{"formula": "RuCuAl4", "sg": "R-3m", "case": "(11-20) surface, 4.0 Å film", "xc": "DFT (PBE)", "remark": "doubtful: it includes the strain energy of another functional's geometry", "γ_surf [J/m²]": 1.50}